Experimentally, Cl4Hf (P2/c) has a formation enthalpy of -2.055 eV/atom. At the r²SCAN+rVV10 level, Cl₄Hf in P2/c (remark: doubtful: it includes the strain energy of another functional's geometry) shows a ΔE_f of -2.2 eV atom⁻¹. At the DFT (PBEsol) level, GeSc₂SeTe₃ in Imm2 shows a ΔE_f of -0.9 eV atom⁻¹. Experiment gives FeSb (P63/mmc) a formation enthalpy of -10 kJ/mol, or -0.052 eV/atom. According to PET-OMat-S (machine-learned potential), FeSb in P6₃/mmc has a ΔE_f of 0.0 eV atom⁻¹. According to DFT (PBE), Ga₃Zr in I4/mmm has a ΔE_f of -0.5 eV atom⁻¹. At the DFT (PBEsol) level, CoNi₄Si₁₀ in Immm shows a ΔE_f of -0.5 eV atom⁻¹. According to r2SCAN meta-GGA, Hf₅Sr in P2/m has a ΔE_f of 0.4 eV atom⁻¹. When MgSiO3 (enstatite (α1), Pbca) is measured, the formation enthalpy is -1550 kJ/mol (298 K). According to DFT-LDA, MgSiO3 in C2/m has a ΔE_f of -3.1 eV atom⁻¹. At the DFT-LDA level, HSi in P3̄m1 shows a ΔE_f of 0.0 eV atom⁻¹. At the RPBE level, Ge3Sn in Pmn21 shows a ΔE_f of 0.0 eV atom⁻¹. In experiments on Li2O4S (P21/c), the formation enthalpy is -343.33 kcal/mol (β). At the PBE+D3 level, monoclinic Li₂O₄S (remark: doubtful: it includes the strain energy of another functional's geometry) shows a ΔE_f of -2.0 eV atom⁻¹. According to DFT (PBEsol), ordered Zr₀.₅Ti₀.₅Si in P2₁/m (remark: doubtful: it includes the strain energy of another functional's geometry) has a ΔE_f of -0.9 eV atom⁻¹. At the DFT (PBEsol) level, C₆GeSi₂Sn₃ in Cm (remark: doubtful: it includes the strain energy of another functional's geometry) shows a ΔE_f of 0.5 eV atom⁻¹.